DFT results

LaZnO2 [P4/mmm]
functional: DFT-r2SCAN
remark: doubtful: the cell and its end members may not have kept one structure
ZnO–LaO mixing energy (F$\bar{4}$3m endmembers as reference): -200.1 meV atom⁻¹